Compound, Space group, Theory, Net moment [μB/atom]
CsLi2F3, P4/mmm, r2SCAN, 0.00
LaPt, Cmcm, PBE, 0.00
CdGa4Te8, P-42m, r2SCAN, 0.00
BaCN2 (barium cyanamide), Pnnm, r2SCAN+rVV10, 0.00
Sr2Pd2Al, Fdd2, r2SCAN, 0.00
Lu3Y2Pt2Sn, I-42m, r2SCAN, 0.04
ZnCrO4 (zinc chromate), I-4, r2SCAN+U, 0.00
SbO(AsO4), C2/c, r2SCAN, 0.00
Sr5La7Cu12O36, C2, r2SCAN, 0.00
ThBeP2, I-42d, r2SCAN+rVV10, 0.00
Rb2PtBr4, P4/mmm, r2SCAN+rVV10, 0.00
Zn3(AsO4)2·8H2O, C2/m, r2SCAN+rVV10, 0.00
PbHfO3 (lead hafnate), Pbam, r2SCAN, 0.00
BaGaGeH, P3m1, r2SCAN+rVV10, 0.00
RbSiN2H, Pca21, r2SCAN+rVV10, 0.00
Ca5Pd2, C2/c, r2SCAN, 0.00
CaOsSi3, I4mm, r2SCAN, 0.00
Ir3Te2Se6, R-3, r2SCAN, 0.00
Na3PO4 (trisodium phosphate), P-43n, r2SCAN, 0.00
ThPt5, P6/mmm, r2SCAN+rVV10, 0.00
Lu4Pd3, I-43d, r2SCAN, 0.00
LaZr2Mo6, P-3m1, PBE, 0.00
V3WB4, Amm2, r2SCAN, 0.00
CeSbNSe2, P4/nmm, r2SCAN+rVV10, 0.00
Th3O2N2F2, P-3m1, vdW-DF3-opt2, 0.00
K3BiO4, P2/c, r2SCAN+rVV10, 0.00
InOCl, Pmmn, r2SCAN+rVV10, 0.00
NeArAs4O6, P6/mmm, vdW-DF3-opt2, 0.00
ZnSO4 (zinc sulfate), Cmcm, r2SCAN, 0.00
BaAu, Pnma, PBE, 0.00
Mo12Al3Si, Pmmm, r2SCAN, 0.00
Y2O2(SeO3), Pnma, r2SCAN+rVV10, 0.00